First-principles data

r2SCAN predicts that the Vac_O–La_Zr pair in HfZrO4 (No. 7) (polar o-phase, (001) planes stacked Hf/Zr/Hf/Zr, q = +1, O site with 2 × d(Zr–O) of 2.04–2.16 Å and 1 × d(Hf–O) of 2.13 Å) (remark: such values missed their lab check, which had only other elements; the frozen core may make Hf's shifts 10 to 20% too large) has an initial-state Hf 4f binding-energy shift from the perfect crystal (one atom 3.0 Å from the defect's centre) of 0.18 eV and an initial-state Hf 4f binding-energy shift from the perfect crystal (one atom 5.3 Å from the defect's centre) of 0.37 eV.

r2SCAN gives the Si_Hf–Lu_Hf pair in monoclinic HfO2 (q = -1) (remark: such values missed their lab check, which had only other elements) an initial-state Hf 4f binding-energy shift from the perfect crystal (one atom 3.8 Å from the defect's centre) of -0.54 eV, an initial-state Hf 4f binding-energy shift from the perfect crystal (one atom 4.3 Å from the defect's centre) of -0.40 eV, an initial-state Hf 4f binding-energy shift from the perfect crystal (one atom 4.5 Å from the defect's centre) of -0.24 eV and an initial-state Hf 4f binding-energy shift from the perfect crystal (one atom 4.9 Å from the defect's centre) of -0.53 eV.